Calculated properties

- thermal atomic layer deposition of rhodium on Rh(111) with Rh(acac)(CO)2 followed by HI and then H2, doses: 10 Pa for 2 s then 100 Pa for 10 s then 100 Pa for 10 s, with 5 s purges, acac: acetylacetonate: a mean-field microkinetic model on r2SCAN+rVV10//rev-vdW-DF2 (worse than guessing on published processes) (remark: this model missed its lab check; the model has no sink for the precursor's carbon, so any that stays limits growth; no sign that the precursor is stable; saturation is unsure, as dense layers rebuild the surface; the slab's lower magnetic state isn't used) ALD window upper limit (scan range 50–400 °C) 325 °C
- thermal ALD of Ru on Ru(0001) from Ru(C6H6)(tmm), then O2, then H2, doses: 10 Pa for 2 s then 100 Pa for 10 s then 100 Pa for 10 s, with 5 s purges, tmm: trimethylenemethane: a mean-field microkinetic model on r2SCAN+rVV10//rev-vdW-DF2 (worse than guessing on published processes) (remark: this model missed its lab check; the model has no sink for the precursor's carbon, so any that stays limits growth; no sign that the precursor is stable) ALD window upper limit (scan range 50–400 °C) 400 °C
- thermal atomic layer deposition of Ir on Ir(211) from IrF6 and B2H6, with IrF6 dosed first, doses: 10 Pa for 2 s then 100 Pa for 10 s, with 5 s purges: a mean-field microkinetic model on r2SCAN+rVV10//rev-vdW-DF2 (worse than guessing on published processes) (remark: this model missed its lab check; every site acts as a step edge in the model; saturation is unsure, as dense layers rebuild the surface) ALD window upper limit (scan range 50–400 °C) 375 °C
- thermal ALD of Mo on Mo(110) from Mo(acac)3, then O2, then CH3OH, doses: 10 Pa for 2 s then 100 Pa for 10 s then 100 Pa for 10 s, with 5 s purges, acac: acetylacetonate: a mean-field microkinetic model on RPBE//rev-vdW-DF2 (worse than guessing on published processes) (remark: this model missed its lab check; the precursor already loosens a ligand as it lands; the model has no sink for the precursor's carbon, so any that stays limits growth; no sign that the precursor is stable; saturation is unsure, as dense layers rebuild the surface) ALD window upper limit (scan range 50–400 °C) 400 °C